Within DD-r²SCANH, cubic potassium manganese trichloride is found to have a calculated E_gap of 6.87 eV.